DFT results

θ-aluminum oxide, Mg_Al–Mg_Al complex, charge 0, spin 1, on the Al site with 6 O at a mean 1.93 Å and the Al site with 6 O at a mean 1.93 Å, about Ci symmetry, nucleus: Al with 4 O at 1.73 to 1.82 Å, 1.82 Å from the atom with the most spin, mean of 2 alike
functional: DD-PBE0 on HSE06 geometries
quadrupole coupling constant C_Q(²⁷Al): 10.5 MHz
N↑ − N↓ in the atom's Voronoi cell: -0.003 electrons